Task: estimate the r²SCAN result for the 13 O atoms (those within 4 Å of the defect) at an O vacancy holding one H (charge +1; as H on metal; the missing O was bonded to 2 In and 1 Zn; nearest metals Zn at 1.9 Å, In at 2.2 Å, In at 2.6 Å, Zn at 2.7 Å and In at 3.3 Å) in amorphous ternary oxide containing indium and zinc in a mole ratio of 5 to 1 (remark: not checked against measurements; a learned potential made the glass; includes a lasting rearrangement of the glass; without the cell's charged background, about 0.2 eV higher per unit of positive charge).
Answer: mean O 1s ΔBE (initial state, same atoms, defective minus defect-free) 0.01 eV

Task: estimate the r2SCAN with HSE06 band edges result for a Se atom occupying an O lattice site in anatase titanium dioxide (remark: an unsure finite-size correction; the host's gap is unsure).
Answer: (6+/4+) CTL above the VBM 2.23 eV and (6+/4+) CTL below the CBM 1.41 eV

Task: estimate the HSE06//r2SCAN+rVV10 result for the reaction HCl(g) → Cl(surface) + 1/2 H2(g) on clean In₀.₅Ga₀.₅As(110) surface after uptake of 11.0 Cl atoms/nm² (cell area 1.46 nm²) (remark: r2SCAN+rVV10 missed its lab check on metals; a rebuilt layer, which a real surface needn't reach; the alloy is an ordered stand-in).
Answer: average reaction energy from zero to this coverage -0.49 eV

Q: What does DD-PBE0 on HSE06 geometries give for a La atom occupying a Hf lattice site adjacent to an O vacancy in HZO (Pc, No. 7) (polar orthorhombic phase, Hf and Zr in alternate (001) planes, charge -2, spin 1/2, on the O site with 2 Hf and 1 Zr at a mean 2.11 Å, about C1 symmetry, nucleus: Hf with 6 O at 2.06 to 2.27 Å, 3.36 Å from the atom with the most spin)?
A: The integrated spin magnetization in the atom's Voronoi volume is 0.096 electrons.

Q: What does r2SCAN with HSE06 band edges give for Pt at an interstitial site in ferroelectric lithium tantalate (R3c, No. 161) (remark: a lower state may be missing)?
A: The zero-phonon line energy E_ZPL for capture of a hole by the defect with charge 0 is 3.11 eV, the relaxation energy for hole capture in charge state 0 is 1.44 eV and the 300 K emission peak width (FWHM) for capture of a VBM hole by the 0 charge state is 0.71 eV.

Task: estimate the LDA result for the polar Pca2₁ phase of HfO₂ with 6.25 cat.% Lu and compensating vacancies on 1.56% of O sites (ε = 0% (biaxial), (001) film, Hf₃₀Lu₂O₆₃ SQS supercell, uniform P reversal along the tetragonal-mediated path) (remark: the same calculation in r2SCAN+rVV10 missed its lab check; real films switch at far lower fields).
Answer: intrinsic Ec from the steepest slope of the path (forward) 14.3 MV/cm and theoretical intrinsic coercivity from the steepest slope of the polarization-reversal path, backward 13.7 MV/cm

Q: What does rev-vdW-DF2 give for SiHI₂ on Si-terminated tetragonal MoSi₂(112) with 4.0 N(CH₃)₂ nm⁻² preadsorbed (A = 1.24 nm²) (remark: the surface itself rearranges)?
A: The shortest silicon-silicon bond from adsorbate to surface is 2.42 Å, the maximum I–Si bond distance in the adsorbate is 2.56 Å and the intra-adsorbate Si–H bond length is 1.49 Å.

Q: What does r2SCAN+rVV10 give for NO on Si(111) whose top Si atoms each carry one Cl (coverage 0.87 × 10¹⁴ cm⁻², molecular state) (remark: not checked against measurements; the gap nearly closes, so it's sensitive to the cell and method; at best metastable, as a reacted form is lower in r2SCAN+rVV10)?
A: The E_slab+ads − E_slab − E_ads,free is -0.11 eV.